DFT results

Formula & Case & Functional & Remark & Result \\
\hline
defect complex of an oxygen vacancy and an added nitrogen atom near the a-HfO$_2$/a-InGa$_3$Zn$_2$O$_8$ heterointerface & distance from interface 1 into the amorphous HfO$_2$: 1.0 Å & HSE06 & one site in one model; includes a wider rearrangement of the stack; a lower structure may be missing; the defect moves or rebonds away from this site; not checked against measurements & binding energy E$_b$ referenced to an isolated N atom, positive for a bound state, with the defect charge unchanged at +2 1.72 eV; nitrogen binding energy (positive when bound, relative to the free atom) for E$_F$ at the top of the valence band of amorphous InGa$_3$Zn$_2$O$_8$ 9.37 eV; energy gain on capture of a free N atom (positive if bound), Fermi level at the centre of the a-InGa$_3$Zn$_2$O$_8$ gap 5.08 eV \\
oxygen vacancy after N addition in the near-interface region of Al$_2$O$_3$ (amorphous) on In$_2$O$_3$(001) (bixbyite) & 2.4 Å deep in bixbyite-phase In$_2$O$_3$, relative to interface 1 & HSE06 & one site in one model; the passivant doesn't stay bonded at the defect; includes a wider rearrangement of the stack; an unsure charge correction; not checked against measurements & N binding energy (relative to the isolated atom, positive means bound) with the electron chemical potential at the VBM of In$_2$O$_3$ (bixbyite) 6.65 eV \\
an O vacancy with added N near the interface of amorphous HfO2 on monolayer WS2 & 1.1 Å into the amorphous HfO2 from interface 1 & HISS & one site in one model; the defect moves or rebonds away from this site; a lower structure may be missing; not checked against measurements & binding energy E$_b$ referenced to an isolated N atom, positive for a bound state, with the defect charge unchanged at +2 1.18 eV; E$_{bind}$ (free N atom reference, >0 = bound), E$_F$ = E$_{VBM}$ of single-layer WS$_2$ 1.59 eV; atomic N binding energy (positive if bound), E$_F$ at mid-gap of single-layer WS$_2$ 1.90 eV; binding energy (positive if bound) relative to a free N atom, Fermi level at the CBM of monolayer WS$_2$ 3.66 eV \\
N at an O vacancy near the interface of SiO$_2$ with Si-strained Si$_{0.75}$Ge$_{0.25}$(001) & 0.3 angstroms inside the Si$_{0.75}$Ge$_{0.25}$ from interface 1 & HSE06 & one site in one model; not checked against measurements & binding energy E$_b$ referenced to an isolated N atom, positive for a bound state, with the defect charge unchanged at 0 5.59 eV; energy cost of removing the bound N as a free atom with E$_F$ at mid-gap of Si$_{0.75}$Ge$_{0.25}$ 5.99 eV; E$_b$ vs. free N atom (E$_F$ = E$_c$ of Si$_{0.75}$Ge$_{0.25}$, > 0 if bound) 6.44 eV \\